Formula; Symmetry; System; Functional; Remark; Result
Mg6Pd2AlGa; Pmm2; +0.5% uniaxial strain along [010]; HSE12s; doubtful; energy relative to the unstrained cell 0.079 meV/atom
Sb2Sc2Se3Te3; R3m, No. 160; -1.5% biaxial strain parallel to (0001); rev-vdW-DF2; -; "energy relative to the unstrained cell 3.777 meV/atom; mean in-plane stress, positive in tension -1.419 GPa"
Pb4Se3SnTe2; I4mm, No. 107; -1% biaxial strain parallel to (001); PET-OMAD-S (machine-learned potential); -; "energy relative to the unstrained cell 2.467 meV/atom; mean in-plane stress, positive in tension -1.347 GPa"
Au4Pt4Zr; I4/mmm, No. 139; under +2.25% shear between [100] and [001]; EAM (force field); -; "energy relative to the unstrained cell 0.888 meV/atom; shear stress 0.751 GPa"
Cl2Cu; -; ultrathin sheet, uniaxial strain of -1.2% in the sheet plane, transverse to the shortest primitive vector; r2SCAN; -; "energy relative to the unstrained cell 0.449 meV/atom; uniaxial stress, positive in tension -0.142 N/m"
AsB4GaSb4; Cm, No. 8; -3.6% biaxial strain parallel to (001); r2SCAN; doubtful; energy relative to the unstrained cell 33.38 meV/atom
Ba3Cu4O8Sr; Cm, No. 8; +1% biaxial strain parallel to (010); PBEsol; doubtful; energy relative to the unstrained cell 1.371 meV/atom
Be2STe3Zn2; R3m, No. 160; under +1.12% shear between [11-20] and [0001]; r2SCAN+D3(BJ); -; "energy relative to the unstrained cell 0.274 meV/atom; shear stress 0.343 GPa"
Cu2Sb-type AlGeMn; -; uniaxially strained by +0.5% along [100]; r2SCAN; doubtful; "energy relative to the unstrained cell 0.131 meV/atom; uniaxial stress, positive in tension 0.614 GPa"
Al2Au5Ca2; P4/mmm, No. 123; +1% biaxial strain parallel to (100); PBEsol; -; "energy relative to the unstrained cell 1.211 meV/atom; mean in-plane stress, positive in tension 0.794 GPa"
PdCoNiAuIn6; Pm; -3% biaxial strain in the (001) plane; r2SCAN; doubtful; energy relative to the unstrained cell 19.79 meV/atom
AuCu; Pm-3m; +2.4% biaxial strain in the (001) plane; EAM (force field); -; "energy relative to the unstrained cell -1.700 meV/atom; mean in-plane stress, positive in tension -1.289 GPa"